Computed values

Task: estimate the r2SCAN meta-GGA result for Sr₄NF₅ (Immm) (at 300 K).
Answer: cutoff frequency for 50% of the phonon heat transport 59 cm⁻¹ and cutoff frequency for 90% of the phonon heat transport 172 cm⁻¹

Q: What does r²SCAN+U give for Sr₂CrOsO₆ (R-3) (at 600 K)?
A: The cutoff frequency for 50% of the phonon heat transport is 102 cm⁻¹ and the cutoff frequency for 90% of the phonon heat transport is 345 cm⁻¹.

Task: estimate the r2SCAN meta-GGA result for Nd₄N₂Se₃ (C2/c) (at 600 K).
Answer: cutoff frequency for 50% of the phonon heat transport 42 cm⁻¹ and cutoff frequency for 90% of the phonon heat transport 176 cm⁻¹

Q: What does r2SCAN meta-GGA give for SrCaZnP₂ (Cmc2₁) (at 300 K)?
A: The cutoff frequency for 50% of the phonon heat transport is 52 cm⁻¹ and the cutoff frequency for 90% of the phonon heat transport is 130 cm⁻¹.